DFT results

## WPd3 [No. 59], (100) slab, 4.5 Å slab
rev-vdW-DF2 results
DOS within ~0.2 eV of EF: 0.753 states/eV per atom

## Fe6Co3Pt4Ni3 [No. 65], aluminum-for-iron substitution (next to 2 Co, 4 Fe, 2 Ni and 4 Pt), site fraction 1/12
r²SCAN results
substitution energy E_sub: -1.22 eV